With HISS, we obtain for an O vacancy with added Cl near the interface of amorphous SiO2 on amorphous InGaZnO4 (model 2) (6.6 Å into the amorphous InGaZnO4 from interface 1) (remark: one site in one model; a nearby site is lower; a lower state of another sort isn't counted; a lower structure may be missing; not checked against measurements) a passivation reaction energy (negative if exothermic) exchanging atoms with Cl2 molecules (Fermi level at mid-gap of amorphous InGaZnO4) of -1.93 eV and a passivation reaction energy (negative if exothermic) from HCl, releasing 1/2 H2 (Fermi level at mid-gap of amorphous InGaZnO4) of -0.91 eV. Calculations on V_O–2Cl complex near the interface of a-Al2O3 on a-InGaZnO4 (0.2 Å deep in a-InGaZnO4, measured from interface 1) with HISS (remark: one site in one model; a lower structure may be missing; not checked against measurements) yield a passivation reaction energy (negative if exothermic) exchanging atoms with Cl2 molecules (Fermi level at mid-gap of amorphous InGaZnO4) of 0.22 eV and a passivation reaction energy (negative if exothermic) from 2 HCl, releasing H2 (Fermi level at mid-gap of amorphous InGaZnO4) of 2.26 eV. With HSE06, we obtain for O-deficient site (V_O) with added Cl close to the a-Al2O3/a-InGa3Zn2O8 interface (0.3 Å deep in a-InGa3Zn2O8, measured from interface 1) (remark: one site in one model; includes a wider rearrangement of the stack; a lower structure may be missing; not checked against measurements) a passivation reaction energy (negative if exothermic) exchanging atoms with Cl2 molecules (Fermi level at mid-gap of amorphous InGa3Zn2O8) of 0.33 eV and a passivation reaction energy (negative if exothermic) from HCl, releasing 1/2 H2 (Fermi level at mid-gap of amorphous InGa3Zn2O8) of 1.31 eV. Calculations on a Si dangling bond (backed by three Si) with added Cl near the interface of Al2O3 on Si(001) (0.9 Å into the Si from interface 1, the upper (001) face of Si against Al2O3) with r2SCAN (remark: one site in one model; the site was built around H, so may be tight; a lower structure may be missing; the passivant also bonds to other atoms; not checked against measurements) yield a passivation reaction energy (negative if exothermic) exchanging atoms with Cl2 molecules (Fermi level at mid-gap of Si) of -1.33 eV and a passivation reaction energy (negative if exothermic) from HCl, releasing 1/2 H2 (Fermi level at mid-gap of Si) of -0.36 eV. With r2SCAN, we obtain for a Ga dangling bond (backed by three N) with added Cl near the interface of Al2SiO5 on GaN(0001) (0.8 Å into the GaN from interface 1, the Ga face, (0001), of GaN against Al2SiO5) (remark: one site in one model; the site was built around H, so may be tight; a lower structure may be missing; the passivant also bonds to other atoms; not checked against measurements) a passivation reaction energy (negative if exothermic) exchanging atoms with Cl2 molecules (Fermi level at mid-gap of GaN) of -0.20 eV and a passivation reaction energy (negative if exothermic) from HCl, releasing 1/2 H2 (Fermi level at mid-gap of GaN) of 0.77 eV. With HSE06, we obtain for the Cl-decorated Si dangling bond with one back bond each to Ge, O and Si near the interface of the HfO2/SiO2 stack with Si0.75Ge0.25(001) coherently strained to Si (0.6 Å into the Si0.75Ge0.25 from interface 1, its upper (001) face against SiO2) (remark: one site in one model; the site was built around H, so may be tight; a lower structure may be missing; not checked against measurements) a passivation reaction energy (negative if exothermic) exchanging atoms with Cl2 molecules (Fermi level at mid-gap of Si0.75Ge0.25) of -2.46 eV and a passivation reaction energy (negative if exothermic) from HCl, releasing 1/2 H2 (Fermi level at mid-gap of Si0.75Ge0.25) of -1.48 eV. With r2SCAN, we obtain for a vacant O site with chlorine introduced, located close to where amorphous Al2O3 meets the (001) face of bixbyite In2O3 (7.3 Å from interface 1, on the bixbyite In2O3 side) (remark: one site in one model; not checked against measurements) a passivation reaction energy (negative if exothermic) exchanging atoms with Cl2 molecules (Fermi level at mid-gap of bixbyite In2O3) of -0.66 eV and a passivation reaction energy (negative if exothermic) from HCl, releasing 1/2 H2 (Fermi level at mid-gap of bixbyite In2O3) of 0.31 eV. Calculations on an O vacancy with added Cl near the interface of orthorhombic Hf0.5Zr0.5O2(100) on amorphous SiO2 (at a depth of 0.3 Å in orthorhombic Hf0.5Zr0.5O2, measured from interface 1) with r2SCAN (remark: one site in one model; includes a wider rearrangement of the stack; not checked against measurements) yield a passivation reaction energy (negative if exothermic) exchanging atoms with Cl2 molecules (Fermi level at mid-gap of orthorhombic Hf0.5Zr0.5O2) of -1.15 eV and a passivation reaction energy (negative if exothermic) from HCl, releasing 1/2 H2 (Fermi level at mid-gap of orthorhombic Hf0.5Zr0.5O2) of -0.18 eV. Calculations on a Si dangling bond (backed by three Si, a centre of the Pb family) with added Cl near the interface of Si4O5N2 on Si(001) (at a depth of 0.9 Å in the Si from interface 1) with r2SCAN (remark: one site in one model; the site was built around H, so may be tight; a lower structure may be missing; not checked against measurements) yield a passivation reaction energy (negative if exothermic) exchanging atoms with Cl2 molecules (Fermi level at mid-gap of Si) of -1.00 eV and a passivation reaction energy (negative if exothermic) from HCl, releasing 1/2 H2 (Fermi level at mid-gap of Si) of -0.04 eV. Calculations on a Si dangling bond (backed by three O) with added Cl near the interface of SiO2 on Si(001) (3.1 Å deep in a-SiO2, measured from interface 1) with r2SCAN (remark: one site in one model; the site was built around H, so may be tight; a lower structure may be missing; not checked against measurements) yield a passivation reaction energy (negative if exothermic) exchanging atoms with Cl2 molecules (Fermi level at mid-gap of Si) of -3.80 eV and a passivation reaction energy (negative if exothermic) from HCl, releasing 1/2 H2 (Fermi level at mid-gap of Si) of -2.83 eV. Calculations on an O vacancy with added 2 Cl near the interface of amorphous HfO2 on amorphous In2O3 (0.6 Å into the amorphous In2O3 from interface 1) with r2SCAN (remark: one site in one model; a lower structure may be missing; includes a wider rearrangement of the stack; not checked against measurements) yield a passivation reaction energy (negative if exothermic) exchanging atoms with Cl2 molecules (Fermi level at mid-gap of amorphous In2O3) of 0.18 eV and a passivation reaction energy (negative if exothermic) from 2 HCl, releasing H2 (Fermi level at mid-gap of amorphous In2O3) of 2.12 eV. With HSE06, we obtain for a Si dangling bond (backed by two Si and one O) with added Cl near the interface of La-doped HfO2/SiO2 on Si(001) (0.4 Å into the Si from interface 4, the lower (001) face of Si against SiO2) (remark: one site in one model; the site was built around H, so may be tight; a lower structure may be missing; not checked against measurements) a passivation reaction energy (negative if exothermic) exchanging atoms with Cl2 molecules (Fermi level at mid-gap of Si) of -3.05 eV and a passivation reaction energy (negative if exothermic) from HCl, releasing 1/2 H2 (Fermi level at mid-gap of Si) of -2.07 eV.